First-principles data

We ran DFT-r2SCAN on an O vacancy with 2 N in place of 2 O beside it near the interface of amorphous SiO2 on amorphous InGaZnO4 (1.3 Å into the amorphous InGaZnO4 from interface 1) (remark: one site in one model; shallow levels aren't counted; the defect moves or rebonds away from this site; includes a wider rearrangement of the stack; a more oxidized form may be more stable) and found that its thermodynamically stable charge state with EF at the valence band maximum of amorphous InGaZnO₄ is 6 e.
We ran DFT-r2SCAN on an O vacancy with added 2 F near the interface of SiO2 on relaxed Si0.25Ge0.75(001) (within non-crystalline SiO₂, 0.0 Å from interface no. 1) (remark: one site in one model; not checked against measurements) and found that its energy change upon passivation, with atoms supplied by or released as F₂ molecules and the Fermi energy at the center of the Si₀.₂₅Ge₀.₇₅ bandgap (negative when exothermic) is -8.39 eV and its passivation reaction energy (negative if exothermic) from 2 HF, releasing H2 (Fermi level at mid-gap of Si0.25Ge0.75) is -2.75 eV.
When an O atom (neighbours Ga at 1.81 Å (which has 4 O), Ga at 1.89 Å (5 O), Ga at 1.96 Å (5 O); 2.74 Å from the defect) at an O vacancy holding one H (charge +1; as H on metal; the missing O was bonded to 3 Ga; nearest metals Ga at 1.9 Å, Ga at 2.0 Å, Ga at 2.1 Å, Ga at 3.0 Å and Ga at 3.5 Å) in a-Ga-Zn-O (cation ratio Ga:Zn = 5:1) is calculated with DFT-r2SCAN (remark: not checked against measurements; a learned potential made the glass; without the cell's charged background, about 0.2 eV higher per unit of positive charge; with the core hole its sign may differ), the initial-state ΔBE(O 1s) vs. the O mean in the defect-free film is -0.35 eV and the initial-state ΔBE(O 1s) vs. the same atom without the defect is -0.78 eV.
When a vanadium substitutional on Al in alpha-Al₂O₃ in #167 (charge 0, spin 1, about C3 symmetry, nucleus: Al with 6 O at 1.85 to 1.97 Å, 3.52 Å from the atom with the most spin, mean of 6 alike) is calculated with DFT-HSE06 (remark: the isotropic part lacks core polarization), the ²⁷Al isotropic hyperfine coupling constant is 3.08 MHz and the b(²⁷Al) = (A∥ − A_iso)/2 is 0.61 MHz.
We ran r2SCAN on HSE06 geometries on S on O's site next to Zr on Si's site in alpha-quartz SiO2 in P3221 (charge -1, spin 1/2, about C1 symmetry, nucleus: O with 2 Si at 1.60 to 1.63 Å, 3.64 Å from the atom with the most spin) and found that its ¹⁷O NQCC is -4.95 MHz and its local spin population from Voronoi analysis is 0.041 electrons.
When Cu diffusing by the vacancy mechanism in TiSi in #62 (on the Si site, paired with a V_Si, axes b < c < a, rich limits from the pure elements or spontaneous vacancy formation, competing phases ignored) is calculated with RPBE on r2SCAN geometries (remark: the same calculation in r2SCAN missed its lab check; an upper bound; diffusion in real samples may be far faster), the activation energy of diffusion with equilibrium vacancies, Ti-rich is 3.84 eV and the activation energy of diffusion with equilibrium vacancies, Si-rich is 5.32 eV.
When an O atom (bonded to 2 In, 1 Ga and 1 Zn; 3.35 Å from the defect) at an O vacancy holding one H (charge -1; as H on metal; the missing O was bonded to 2 In and 2 Zn; nearest metals Zn at 1.7 Å, In at 1.8 Å, Zn at 2.0 Å, In at 2.4 Å and In at 3.5 Å) in amorphous In-Ga-Zn-O (In:Ga:Zn = 2:1:3) is calculated with DFT-r2SCAN (remark: not checked against measurements; a learned potential made the glass; it may ionize in a larger cell; metals trap two of the electrons, and in HSE06 such forms are almost never as stable as charge +1; without the cell's charged background, about 0.2 eV higher per unit of positive charge; with the core hole its sign may differ), the initial-state ΔBE(O 1s) vs. the O mean in the defect-free film is -0.05 eV and the initial-state ΔBE(O 1s) vs. the same atom without the defect is -0.09 eV.
When a N substitutional on O in hexagonal La₂O₃ in #164 (net magnetization 1 μB (q = 0), 0 μB (q = -1)) is calculated with HISS (remark: the host also self-traps holes; such values missed their lab check), the vertical emission energy for radiative hole capture at charge state -1 is 2.11 eV and the vertical optical transition energy for hole ionization at q = 0 is 3.95 eV.
We ran rev-vdW-DF2//r2SCAN+rVV10 on the reaction Ca(C2H5)* + F* + C2H6(g) → Ca(C2H5)2* + HF(g) at a top Ca atom (originally bonded to 7 F) on CaF2(111) (1.52 nm² cell) (remark: not checked against measurements) and found that its energy of reaction for ligand uptake is 3.30 eV.
When a Mn substitutional on Pb in rocksalt PbSe in #225 is calculated with DD-RSH-CAM (remark: this method missed its lab check), the single stable charge state of the dopant is 0.00 e.
We ran RPBE//rev-vdW-DF2 on the elementary step SiH₂I₂* → SiH₂I* + I* on CoSi₂(111) (Si termination) with CO pre-adsorbed at 3.6 per nm² (1.12 nm² surface supercell) (remark: the reactant is unbound in this method, so this means little) and found that its transition-state energy relative to the adsorbed reactant is 0.53 eV.
We ran binary-encounter-Bethe (BEB) theory on G0W0 levels//ωB97X-D3(BJ) on gaseous SiMe2(OEt) (name: ethoxodimethylsilicon) (remark: not checked against measurements) and found that its total cross section for ionization by electron impact at 50 eV is 16.7 Å², its total cross section for ionization by electron impact at 70 eV is 17.6 Å², its total cross section for ionization by electron impact at 100 eV is 17.0 Å², its total cross section for ionization by electron impact at 200 eV is 13.4 Å², its total cross section for ionization by electron impact at 500 eV is 7.78 Å² and its total cross section for ionization by electron impact at 1000 eV is 4.69 Å².